Relaxed structures from a DFT study of randomly placed Ir atoms on W sites in W (Im-3m); 12.0 per 100 lattice sites

They can include metastable forms, forms that only their symmetry keeps from distorting, and reference structures, such as a clean host or a free molecule. Many lattices were held, and may come from another functional. Learned potentials proposed many of the starting structures, and made any amorphous part.

A periodic cell (24 Ir and 176 W atoms), relaxed in PBEsol with the lattice free:
200
Lattice="-3.1322 -6.2932 -12.539 3.131 -12.5748 6.264 -14.0802 -1.5701 4.6969" pbc="T T T"
W -3.168 -6.323 -12.496
W -4.705 -7.872 -10.991
W -6.249 -9.422 -9.404
W -3.13 -9.422 -9.428
W -6.244 -6.275 -9.413
W -3.135 -6.25 -9.396
Ir -1.763 -14.16 -7.925
W -7.789 -11.025 -7.867
W -1.598 -11.015 -7.867
W -7.787 -7.835 -7.86
W -4.699 -11.011 -7.844
W -10.955 -10.908 -7.802
Ir -1.551 -7.955 -7.807
W -14.06 -7.903 -7.829
W -4.65 -7.859 -7.841
W -10.978 -7.845 -7.839
W -4.682 -4.7 -7.839
W -3.17 -15.766 -6.254
W -9.442 -12.568 -6.316
W -6.277 -12.539 -6.288
Ir -9.324 -9.369 -6.253
W -6.293 -9.423 -6.278
W -3.17 -9.426 -6.256
W -12.562 -6.296 -6.306
W -9.392 -6.329 -6.269
W -6.236 -6.289 -6.268
W -6.326 -15.737 -6.236
W -3.114 -12.535 -6.246
W -15.641 -9.39 -6.229
W -12.499 -9.443 -6.231
W -3.087 -6.244 -6.222
W -1.647 -14.187 -4.763
W -1.489 -7.887 -4.771
W -7.847 -17.369 -4.717
W -4.721 -17.304 -4.694
W -1.525 -17.293 -4.714
W -4.702 -14.14 -4.745
W -7.761 -14.049 -4.73
W -14.053 -11.037 -4.723
W -10.965 -11 -4.693
W -7.824 -11.002 -4.701
W -4.712 -10.986 -4.692
W -1.633 -10.991 -4.735
W -14.071 -7.848 -4.658
W -10.993 -7.846 -4.673
W -7.79 -7.815 -4.666
W -4.671 -7.849 -4.715
W -7.807 -4.724 -4.721
W -4.701 -4.717 -4.71
W -1.612 -4.658 -4.703
W -14.078 -14.153 -4.648
W -11.03 -14.066 -4.649
Ir 0.005 -12.62 -3.39
Ir -9.34 -15.645 -3.297
W -9.422 -18.861 -3.188
W -12.467 -15.78 -3.164
W -0.03 -15.648 -3.161
W -12.524 -12.562 -3.168
W -9.383 -12.591 -3.171
W -0.04 -9.6 -3.182
W -9.41 -9.416 -3.17
W -15.677 -6.275 -3.189
W -12.491 -6.244 -3.178
W -6.268 -18.885 -3.144
W -6.303 -15.72 -3.146
W -3.154 -15.72 -3.143
W -6.221 -12.564 -3.118
W -3.094 -12.568 -3.127
W -12.588 -9.457 -3.081
W -6.272 -9.424 -3.139
W -3.133 -9.393 -3.124
W -9.373 -6.255 -3.127
W -6.213 -6.281 -3.104
W -3.176 -3.195 -3.14
W -6.295 -3.139 -3.14
Ir -3.102 -6.35 -2.99
W -10.866 -17.264 -1.62
W -7.816 -17.315 -1.579
W -4.699 -17.292 -1.575
W -14.14 -17.172 -1.617
W -10.985 -14.128 -1.561
W -7.82 -14.134 -1.576
W -4.688 -14.147 -1.589
W -1.548 -14.122 -1.582
W -14.078 -11.108 -1.574
W -10.934 -10.995 -1.599
W -7.825 -10.999 -1.571
W -4.673 -11.006 -1.56
W -1.533 -11.041 -1.567
W -11.003 -7.858 -1.573
W -7.846 -7.867 -1.561
W -1.436 -7.936 -1.601
Ir -14.036 -7.714 -1.608
W -14.085 -4.717 -1.571
W -7.807 -4.743 -1.552
W -1.518 -4.621 -1.575
Ir -1.579 -1.568 -1.625
Ir -14.037 -14.136 -1.529
W -4.728 -7.906 -1.545
W -10.983 -4.753 -1.549
W -4.709 -4.706 -1.546
Ir -12.513 -18.794 -0.158
W -12.464 -15.828 -0.063
W -9.366 -15.713 -0.051
Ir -3.045 -6.349 -0.148
W -6.257 -15.737 0.007
W -3.126 -15.712 -0.011
W 0.016 -15.666 -0.01
W -9.377 -12.575 -0.025
W -6.224 -12.578 0.019
W -3.073 -12.562 0.039
W -12.459 -12.539 -0.011
W 0.078 -9.496 0.03
W -9.436 -9.437 -0.028
W -6.269 -9.444 0.01
W -3.09 -9.404 -0.012
W -12.511 -6.317 0.033
W -9.378 -6.28 0.026
W -6.24 -6.297 0.031
W -0.025 -6.306 -0.009
W -3.139 -3.196 0.019
W 0.028 -3.152 0.022
W -9.404 -3.135 -0.045
W -6.26 -3.143 0.015
Ir 0.019 -12.568 0.132
Ir -12.54 -9.514 0.104
W -7.817 -17.304 1.526
W -10.989 -14.15 1.54
W -7.837 -14.139 1.53
W -4.688 -14.149 1.515
W -7.823 -7.886 1.534
W -14.162 -7.819 1.524
W -10.935 -17.285 1.574
W -1.581 -14.206 1.572
W 1.58 -14.172 1.639
W -10.884 -11.014 1.619
W -7.81 -11.012 1.573
W -4.706 -10.993 1.564
W -1.607 -10.958 1.569
W -4.691 -7.858 1.565
W -1.54 -7.882 1.612
W -10.933 -7.836 1.555
W -14.029 -4.733 1.554
W -10.935 -4.692 1.577
W -7.817 -4.698 1.56
W -4.714 -4.711 1.568
W -1.567 -4.694 1.551
W -7.822 -1.595 1.588
W -4.694 -1.573 1.568
Ir -12.627 -9.465 2.933
W -3.169 -6.262 3.047
W -12.519 -15.698 3.113
W -9.381 -15.72 3.101
W -12.505 -12.568 3.088
W -9.365 -12.599 3.123
W -0.077 -12.567 3.104
W -3.16 -9.465 3.135
W 0.002 -9.491 3.108
W -9.383 -9.399 3.103
W -12.465 -6.307 3.138
W -0.036 -6.209 3.079
W -9.39 -3.16 3.125
W -12.567 -3.118 3.146
Ir -6.287 -15.71 3.179
W -6.216 -12.618 3.172
Ir -3.157 -12.563 3.232
W -6.253 -9.444 3.166
Ir -6.475 -6.331 3.219
W -6.243 -3.156 3.174
Ir -9.291 -6.301 3.269
W -7.927 -14.165 4.673
W -4.615 -14.223 4.696
W -1.497 -14.169 4.717
W -11.014 -14.141 4.692
W -7.846 -11.001 4.711
W 1.597 -11.023 4.714
Ir -10.944 -10.945 4.741
W -4.75 -10.929 4.736
W -1.552 -10.95 4.729
W -11.01 -7.997 4.709
W -7.8 -8.001 4.708
W -4.611 -7.835 4.678
Ir -1.512 -7.836 4.687
W -10.97 -4.681 4.698
Ir -9.38 -6.343 6.022
Ir -6.222 -12.761 6.106
W -3.154 -12.59 6.216
W -12.455 -6.289 6.242
W -9.396 -15.729 6.257
W -12.485 -12.564 6.327
W -9.343 -12.598 6.268
W -0.024 -12.57 6.27
W -12.551 -9.419 6.335
W -9.337 -9.391 6.313
Ir -6.24 -9.321 6.482
W -10.937 -14.123 7.797
W -10.889 -10.991 7.792
W -7.811 -11.044 7.761
W -7.836 -14.163 7.855
Ir -9.414 -12.561 9.61

A periodic cell (24 Ir and 176 W atoms), relaxed in PBEsol with the lattice free:
200
Lattice="0.0023 -6.25 -12.5651 -12.5541 -6.2671 3.152 -6.2622 12.5125 -6.2877" pbc="T T T"
Ir -7.844 4.667 -17.295
W -15.677 0.039 -15.69
W -9.373 0.037 -15.71
W -12.561 0.053 -15.685
W -6.206 3.102 -15.686
W -12.583 3.167 -15.713
W -6.255 6.273 -15.658
W -9.437 3.125 -15.649
W -14.093 -1.542 -14.153
W -10.998 1.556 -14.154
W -7.813 1.576 -14.154
W -7.84 4.711 -14.243
W -4.718 4.703 -14.158
W -10.996 4.777 -14.155
W -17.311 -1.56 -14.145
W -10.973 -1.57 -14.147
W -4.678 -1.556 -14.097
W -7.847 -1.537 -14.116
W -17.278 1.518 -14.104
W -4.716 1.54 -14.125
W -14.089 1.559 -14.105
W -15.671 -6.231 -12.556
W -6.277 -3.165 -12.59
Ir -15.638 -3.136 -12.596
W -12.569 -3.131 -12.56
W -15.673 -0.047 -12.558
W -6.263 0.006 -12.563
W -3.12 0.003 -12.558
W -9.422 0.059 -12.58
W -15.661 3.131 -12.581
W -12.505 3.144 -12.572
Ir -9.422 3.167 -12.581
W -6.308 3.174 -12.566
W -9.333 6.213 -12.574
W -12.57 -6.245 -12.522
W -9.409 -3.14 -12.53
W -3.122 -3.13 -12.547
W -12.543 -0.005 -12.55
Ir -6.284 6.269 -12.544
W -6.227 9.314 -12.539
W -7.866 -4.779 -11.055
W -14.103 -7.823 -10.966
W -10.955 -7.84 -11.04
W -4.681 -7.829 -10.982
W -10.958 -4.743 -11.022
W -4.678 -4.686 -10.963
W -1.569 -4.719 -11
W -4.694 -1.569 -10.96
W -10.966 -1.546 -11.02
W -7.852 -1.502 -11.044
W -1.562 -1.549 -10.964
W -17.241 1.576 -11.005
W -14.123 1.553 -11.001
W -10.975 1.554 -10.995
W -7.806 1.561 -10.996
W -4.67 1.568 -10.989
W -11.004 4.729 -10.971
W -4.647 4.652 -10.979
W -7.842 7.838 -10.98
W -7.863 -7.862 -10.942
W -14.1 -4.689 -10.908
W -14.092 -1.56 -10.927
W -14.121 4.719 -10.949
W -7.82 4.684 -10.947
Ir -6.508 -3.158 -9.601
W -6.297 -6.221 -9.48
W -15.745 -3.123 -9.52
W -12.434 -3.126 -9.461
W -12.556 3.078 -9.484
W -9.395 3.11 -9.477
W -12.55 6.398 -9.504
W -12.549 -12.501 -9.419
W -12.503 -9.383 -9.413
W -12.519 -6.277 -9.413
W -9.402 -6.265 -9.415
W -3.154 -6.219 -9.407
Ir -9.324 -3.134 -9.412
W -3.187 -3.098 -9.418
W -15.726 0.007 -9.434
W -12.54 0.004 -9.403
W -9.399 -0.04 -9.407
W -6.287 -0.032 -9.419
W -3.157 -0.025 -9.421
W -15.679 3.126 -9.428
W -6.261 3.103 -9.412
W -3.162 3.102 -9.377
W -6.246 6.249 -9.449
W -9.377 6.257 -9.409
W -6.244 9.381 -9.431
Ir -9.443 -9.395 -9.257
Ir -11.15 4.684 -8.016
W -10.999 -4.693 -7.867
W -1.612 -4.622 -7.885
Ir -14.133 -4.515 -7.877
Ir -14.134 -1.707 -7.853
Ir -4.799 -1.692 -7.851
Ir -1.389 -1.573 -7.856
W -14.101 1.555 -7.855
W -10.975 1.607 -7.855
W -7.857 1.572 -7.871
Ir -14.008 4.743 -7.904
W -7.847 4.664 -7.869
W -10.993 7.754 -7.866
W -7.829 7.82 -7.867
W -4.699 7.807 -7.853
W -11.006 -7.782 -7.818
W -7.818 -7.766 -7.802
W -7.753 -4.673 -7.768
Ir -4.791 -4.576 -7.787
W -7.763 -1.561 -7.811
W -11.002 -1.524 -7.822
W -4.74 1.469 -7.836
W -17.207 1.556 -7.822
W -17.201 4.673 -7.84
W -4.715 4.666 -7.839
W -9.424 -3.119 -6.369
W -12.532 -9.423 -6.304
W -12.55 -6.233 -6.311
W -9.41 -6.242 -6.271
W -6.268 -6.245 -6.251
W -3.107 -3.122 -6.274
W -15.678 0.001 -6.274
W -12.527 0.022 -6.274
W -9.379 0.022 -6.269
W -3.14 -0.025 -6.335
W -12.532 3.12 -6.272
W -3.117 3.112 -6.28
W -9.436 3.226 -6.304
Ir -9.391 6.235 -6.289
W -6.307 6.22 -6.291
W -15.664 6.287 -6.251
W -9.442 9.318 -6.299
W -6.247 9.348 -6.302
W -12.492 -3.123 -6.238
W -15.65 3.146 -6.244
W -6.276 3.085 -6.247
W -12.396 6.25 -6.237
W -6.309 -3.047 -6.135
Ir -6.424 -0.03 -6.114
W -4.67 -4.689 -4.802
W -4.614 -1.532 -4.78
W -11.003 -7.827 -4.693
W -14.131 -4.735 -4.731
W -11.021 -4.721 -4.749
W -7.921 -4.573 -4.67
W -14.098 -1.593 -4.732
W -1.528 -1.558 -4.723
W -10.919 -1.548 -4.657
W -4.636 1.545 -4.719
W -14.12 1.568 -4.719
W -10.962 1.615 -4.697
W -7.867 1.598 -4.708
W -17.223 4.688 -4.697
W -14.069 4.717 -4.726
W -7.879 4.689 -4.699
W -4.683 4.694 -4.728
W -14.117 7.848 -4.736
W -10.998 7.829 -4.689
W -4.724 7.794 -4.726
W -7.84 7.862 -4.693
Ir -8.038 -1.747 -4.547
Ir -10.979 4.638 -4.515
Ir -6.076 -3.077 -3.151
W -12.559 0.012 -3.197
W -6.239 -0.009 -3.169
W -3.119 -0.001 -3.157
W -9.388 0.095 -3.159
W -6.253 6.203 -3.153
W -12.546 -6.255 -3.111
W -9.455 -6.215 -3.14
W -12.514 -3.165 -3.126
W -3.127 -3.144 -3.142
W -15.685 -0.01 -3.145
W -15.676 3.133 -3.097
W -12.571 3.099 -3.106
W -9.345 3.122 -3.071
Ir -6.242 3.13 -3.125
W -3.132 3.146 -3.136
Ir -9.605 -3.309 -2.979
W -7.911 -1.635 -1.829
W -7.792 -4.796 -1.562
W -14.11 -4.702 -1.563
W -14.09 -1.577 -1.573
W -4.618 -1.56 -1.58
Ir -11.078 -1.393 -1.59
W -14.103 1.516 -1.569
W -7.837 1.525 -1.569
W -1.554 1.562 -1.556
W -11.041 -4.762 -1.481
W -1.554 -1.577 -1.54
W -10.987 1.548 -1.549
W -4.669 1.551 -1.546
Ir -9.328 -3.098 -0.18
W -6.318 -3.084 -0.062
Ir -6.358 -0.188 -0.118
W -12.564 -6.293 0.035
W -12.531 -3.151 0.014
W -9.34 -0.1 -0.029
W -3.172 -0.001 -0.002
W -10.957 -4.667 1.582

A periodic cell (24 Ir and 176 W atoms), relaxed in PBEsol with the lattice free:
200
Lattice="-0.0038 12.5109 6.2743 -0.0029 6.2581 -12.5537 -15.6896 0.0053 -0.001" pbc="T T T"
W -3.152 6.252 -12.538
W -4.781 7.846 -10.982
W -1.584 7.825 -10.963
Ir -14.208 7.862 -10.954
Ir -7.785 7.932 -11.02
W -10.948 7.86 -10.895
W -12.549 6.251 -9.519
W -0.028 6.234 -9.385
W -9.395 6.267 -9.439
W -6.284 6.314 -9.384
W -3.164 6.273 -9.398
W -3.214 9.381 -9.412
W -0.052 9.402 -9.403
W -12.515 9.454 -9.398
W -9.348 9.498 -9.387
W -15.669 12.525 -9.406
W -12.528 12.528 -9.368
Ir -6.221 9.447 -9.239
W -14.095 4.73 -7.891
W -14.091 7.84 -7.883
W -14.14 10.97 -7.869
Ir -1.675 14.005 -7.929
W -4.686 14.1 -7.899
W -10.987 4.702 -7.837
W -7.841 4.728 -7.835
W -4.716 4.687 -7.829
W -1.609 4.734 -7.835
Ir -11.008 7.773 -7.821
W -7.907 7.829 -7.844
W -4.698 7.8 -7.793
W -1.569 7.848 -7.807
W -10.976 10.93 -7.8
W -7.826 11.039 -7.784
W -1.643 11.008 -7.839
W -14.17 14.114 -7.809
W -10.95 14.094 -7.833
Ir -4.637 11.16 -7.727
Ir -7.788 14.141 -7.745
W -0.146 15.68 -6.383
W -12.607 3.147 -6.281
W -9.434 3.146 -6.277
W -15.672 6.191 -6.292
W -9.408 6.248 -6.256
W -12.581 6.255 -6.279
W -6.279 6.252 -6.262
W -15.667 9.423 -6.33
W -12.576 9.442 -6.263
W -9.404 9.423 -6.271
W -6.292 9.383 -6.312
W -3.192 9.383 -6.277
W -15.659 12.478 -6.271
W -9.482 12.519 -6.284
W -12.551 15.572 -6.269
W -9.452 15.678 -6.275
W -6.193 15.678 -6.254
Ir -12.428 18.725 -6.254
W -0.024 18.743 -6.284
W -9.451 18.756 -6.276
W -3.148 6.239 -6.219
Ir -12.593 12.55 -6.234
W -6.292 12.542 -6.225
W -3.103 12.622 -6.212
Ir -3.212 15.662 -6.161
Ir -1.457 7.925 -4.794
Ir -14.318 14.253 -4.76
W -4.745 4.609 -4.719
W -14.126 4.711 -4.676
W -11 4.697 -4.71
W -7.85 4.67 -4.692
W -1.572 4.707 -4.708
W -14.153 7.835 -4.721
W -11.001 7.837 -4.744
W -7.851 7.818 -4.711
W -4.699 7.81 -4.68
W -14.161 10.941 -4.692
W -4.703 10.929 -4.708
W -1.579 10.928 -4.724
W -10.974 10.97 -4.675
W -7.837 10.968 -4.717
W -4.744 14.05 -4.662
W -7.867 14.116 -4.708
W -1.517 14.085 -4.689
W -14.184 17.2 -4.74
W -10.96 17.165 -4.657
W -1.564 17.231 -4.682
W -7.804 17.266 -4.743
W -4.726 17.272 -4.677
Ir -10.867 14.128 -4.5
W -12.601 12.527 -3.288
W -15.682 3.117 -3.182
W -6.262 6.223 -3.163
Ir -3.086 6.261 -3.198
W -6.296 9.4 -3.192
W -3.153 15.635 -3.155
W -12.597 15.694 -3.175
W -12.554 3.12 -3.134
W -9.415 3.117 -3.147
W -6.282 3.075 -3.098
W -3.107 3.176 -3.124
W -0.025 6.234 -3.127
W -12.561 6.272 -3.134
W -9.415 6.26 -3.138
W -3.154 9.337 -3.099
W -12.559 9.404 -3.142
W -9.408 9.374 -3.139
W -0.004 9.377 -3.079
W -15.689 12.486 -3.129
W -9.373 12.462 -3.131
W -6.287 12.51 -3.12
W -3.145 12.48 -3.147
W -9.338 15.718 -3.124
W -6.272 15.664 -3.137
W -0.052 15.659 -3.06
W -4.594 1.453 -1.708
W -14.055 14.052 -1.656
Ir -10.973 14.108 -1.687
W -1.551 1.54 -1.568
W -10.984 1.586 -1.577
W -14.115 4.672 -1.557
W -11 4.712 -1.572
W -7.882 4.695 -1.575
W -4.689 4.755 -1.611
W -14.129 7.817 -1.557
W -10.982 7.837 -1.577
W -7.819 7.809 -1.562
W -1.558 7.8 -1.59
W -7.842 10.924 -1.561
W -4.726 10.907 -1.571
W -1.558 10.928 -1.608
W -14.111 10.959 -1.56
W -10.991 10.993 -1.58
W -7.884 14.075 -1.578
W -1.588 14.058 -1.588
W -14.128 1.544 -1.522
W -7.941 1.598 -1.461
W -1.546 4.676 -1.54
Ir -4.828 7.81 -1.527
W -4.723 14.058 -1.533
Ir -6.102 3.026 -0.231
W -3.13 6.28 -0.072
W -12.546 3.067 0.003
W -9.478 3.149 0.005
W -3.17 3.118 -0.019
W -0.034 3.128 -0.034
W -6.319 6.145 0.009
W -12.548 6.235 0.017
W -9.413 6.244 0.031
W -0.002 6.245 0.006
W -12.569 9.394 0.004
W -9.414 9.369 -0.009
W -6.255 9.407 0.008
W -0.022 9.391 0.044
W -3.127 12.445 -0.049
W -12.554 12.526 -0.016
W -9.413 12.498 0.016
W -6.301 12.496 0.015
W -15.679 12.558 -0.008
Ir -15.628 15.621 -0.048
W -6.307 15.629 -0.013
W -3.099 15.647 -0.027
Ir -3.086 9.402 0.084
W -7.774 4.531 1.492
W -4.71 4.67 1.544
W -4.746 7.791 1.511
W -1.579 11.022 1.542
W -10.984 14.078 1.54
W -14.119 4.651 1.568
W -10.993 4.686 1.575
W -1.583 4.663 1.573
W -1.547 7.723 1.567
W -14.11 7.778 1.582
W -11.005 7.838 1.568
W -7.833 7.805 1.556
W -10.988 10.949 1.569
W -7.861 10.923 1.569
W -14.099 10.964 1.565
W -4.752 11.03 1.611
Ir -4.637 14.036 1.554
W -14.108 14.059 1.59
W -7.845 14.08 1.554
W -1.598 14.086 1.563
Ir -9.357 6.201 3.043
W -3.21 6.227 3.002
W -3.095 9.343 2.986
W -6.352 6.188 3.081
W -9.408 9.327 3.111
W -6.25 9.343 3.063
Ir -0.009 9.452 3.055
W -15.657 12.495 3.147
W -3.033 12.482 3.095
W -12.58 9.383 3.157
W -12.534 12.494 3.182
W -9.407 12.48 3.151
Ir -6.436 12.626 3.252
Ir -4.649 10.925 4.561
W -10.969 10.908 4.688
W -7.801 10.873 4.709
W -1.679 10.907 4.678
W -14.151 10.927 4.758
W -6.262 12.542 6.202
